Calculated properties

SiO2 on Si0.75Ge0.25(110) strained to the silicon lattice, Si dangling bond (backed by three Si, a centre of the Pb family) near the interface, 0.7 Å into the Si0.75Ge0.25 from interface 2, total charge 0, reaction: Si• + HF → Si-F + H
functional: LC-ωPBE
remark: one path at one site in one model; the released atom ends up bonded, not free; not checked against measurements
ΔEIS vs. DB⁰ + HF(g): 0.46 eV
relative energy of the transition state (zero: separated neutral dangling bond and HF gas molecule): 1.62 eV
FS energy referenced to the separated reactants, neutral dangling bond and gas-phase HF: 0.38 eV